DFT results

## L12 Pt3In [Pm-3m], Cd substituting for In, 1 in 8
MACE-MPA-0 (machine-learned potential) results
substitution energy: 0.82 eV

## NiAs-type SnCu [#194], Co_Cu, sublattice concentration 1/16
DFT (PBEsol) results
substitution energy: -0.13 eV

## vacancy-ordered double perovskite Rb2TeBr6, K substituting for Rb, 1 in 8
DFT (PBE) results
substitution energy: 0.19 eV

## Y3Pd4 [R-3], Ag substituting for Pd (site 2 of 3), 1 in 16
DFT (PBEsol) results
substitution energy: 1.02 eV

## InGa3Al2N6 [#156], Cd_Al (site 2 of 2), sublattice concentration 1/6
DFT (PBEsol) results
substitution energy: 5.11 eV

## osbornite (TiN), O_N, sublattice concentration 1/16
DFT (PBEsol) results
substitution energy: -1.57 eV

## ordered In0.25Ga0.75Se0.75S0.25 [#156], Sn_In, sublattice concentration 1/4
PBE+D3(BJ) results
substitution energy: 1.08 eV

## TaWN2 [#25], Bi_Ta (site 2 of 2), sublattice concentration 1/6
SevenNet-l3i5 (machine-learned potential) results
substitution energy: 5.97 eV